Computed values

hybrid DFT (HSE06) predicts that Sb replacing S (Sb_S) in silver copper titanium sulfide Ag2Cu2TiS4 (I-42m) (substitution level 1/16) (remark: doubtful) has a net spin magnetic moment per cell of 0.002 μB and a highest spin moment of any atom of 0.001 μB.
mTASK gives Te replacing Al (Te_Al) in Rh2O3(II)-type aluminum oxide (Te doping level: 6.25%) a net spin magnetic moment per cell of 0.995 μB and a highest spin moment of any atom of 0.487 μB.
DFT (r2SCAN) gives Co substituting for Cu in CaCu2SiS4 (I-42m) (1 in 8) a net spin magnetic moment per cell of 2 μB and a highest spin moment of any atom of 1.815 μB.
DFT (PBEsol) gives N replacing O (N_O) in Li2O (lithium oxide) (P42/mnm) (substitution level 1/8) a net spin magnetic moment per cell of 1 μB and a highest spin moment of any atom of 0.541 μB.
DFT-LDA gives As replacing Se (As_Se) (site 1 of 5) in HfSSe (P1) (substitution level 1/10) (remark: doubtful) a net spin magnetic moment per cell of 0.001 μB and a highest spin moment of any atom of 0.000 μB.
DFT (r2SCAN) gives Cl replacing O (Cl_O) (site 3 of 4) in AsNbO4 (Pc) (substitution level 1/16) a net spin magnetic moment per cell of 1 μB and a highest spin moment of any atom of 0.448 μB.
hybrid DFT (HSE06) predicts that a neutral Ba vacancy in BaSn2F5I (Pmma) (36-atom cell) (remark: doubtful) has a net spin magnetic moment per cell of 0.500 μB and a highest spin moment of any atom of 0.178 μB.
PBEsol+U gives a neutral Ni vacancy in UNiO4 (Imma) (24-atom cell) (remark: doubtful: the moment doesn't fit the electron count, so bands are partly filled on this k-mesh) a net spin magnetic moment per cell of 4.162 μB and a highest spin moment of any atom of 1.713 μB.
r²SCAN+D3(BJ) predicts that a neutral Ba interstitial in Ba4PtO6 (R-3c) (44-atom cell) has a net spin magnetic moment per cell of 2 μB and a highest spin moment of any atom of 0.460 μB.
HISS gives Sn replacing Ni (Sn_Ni) in infinite-layer LaNiO2 (substitution level 1/8) a net spin magnetic moment per cell of 2 μB and a highest spin moment of any atom of 1.334 μB.
DFT (PBEsol) predicts that La replacing Ba (La_Ba) in Ba2PbB6O12 (R-3) (substitution level 1/4) has a net spin magnetic moment per cell of 1 μB and a highest spin moment of any atom of 0.168 μB.
AM05 gives Ag replacing Ga (Ag_Ga) in rock-salt gallium nitride (Fm-3m) (substitution level 1/16) (remark: doubtful: the moment doesn't fit the electron count, so bands are partly filled on this k-mesh) a net spin magnetic moment per cell of 1.418 μB and a highest spin moment of any atom of 0.327 μB.
DFT (r2SCAN) gives Sn substituting for Cr in MgCr3VS8 (R3m) (1 in 6) a net spin magnetic moment per cell of 16 μB and a highest spin moment of any atom of 3.000 μB.
DFT (PBEsol) predicts that Mg replacing Li (Mg_Li) in orthorhombic LiVPO5 (substitution level 1/4) has a net spin magnetic moment per cell of 5.001 μB and a highest spin moment of any atom of 1.229 μB.
DFT (r2SCAN) gives a neutral O vacancy (Vac_O) (site 2 of 2) in magnesium vanadium oxide Mg2VO3 (Immm) (48-atom supercell) a net spin magnetic moment per cell of 0.000 μB and a highest spin moment of any atom of 2.287 μB.
r²SCAN+D3(BJ) predicts that a neutral Se vacancy (V_Se) (site 3 of 7) in Hf4SSe7 (Pm) (24-atom supercell) (remark: doubtful: the moment doesn't fit the electron count, so bands are partly filled on this k-mesh) has a net spin magnetic moment per cell of 1.7 μB and a highest spin moment of any atom of 0.211 μB.
PBEsol+D3 predicts that La replacing Ba (La_Ba) in barium calcium sulfide Ba2CaS3 (P-3m1) (La doping level: 25%) (remark: doubtful) has a net spin magnetic moment per cell of 0.222 μB and a highest spin moment of any atom of 0.101 μB.
DFT (PBEsol) predicts that N replacing O (N_O) (site 3 of 4) in lanthanum iron oxide La3FeO6 (Cmc21) (N doping level: 4.17%) has a net spin magnetic moment per cell of 19 μB and a highest spin moment of any atom of 3.741 μB.
DFT-LDA gives Ag replacing Ni (Ag_Ni) in Ni-In compound Ni3In (P63/mmc) (Ag doping level: 5.56%) (remark: doubtful) a net spin magnetic moment per cell of 0.021 μB.
r²SCAN+D4 gives a neutral Si antisite on the Br site (Si_Br) in a sheet of Ac2SiBr2 (35-atom supercell) (remark: doubtful: the moment doesn't fit the electron count, so bands are partly filled on this k-mesh) a net spin magnetic moment per cell of 1.5 μB and a highest spin moment of any atom of 0.033 μB.
DFT (r2SCAN) gives Cr replacing Cu (Cr_Cu) (site 1 of 2) in enargite-type copper thiophosphate (Cr doping level: 8.33%) a net spin magnetic moment per cell of 5 μB and a highest spin moment of any atom of 3.807 μB.
DFT (r2SCAN) predicts that a neutral Na interstitial in KNaTeBr6 (P312) (27-atom cell) has a net spin magnetic moment per cell of 1 μB and a highest spin moment of any atom of 0.148 μB.
hybrid DFT (HSE06) predicts that a neutral N antisite on the C site (N_C) in Mn2FeC6N6 (P-31m) (30-atom supercell) has a net spin magnetic moment per cell of 1 μB and a highest spin moment of any atom of 4.375 μB.
TASK predicts that Sn replacing I (Sn_I) in IOF3 (iodosyl trifluoride) (P212121) (Sn doping level: 25%) has a net spin magnetic moment per cell of 1 μB and a highest spin moment of any atom of 0.224 μB.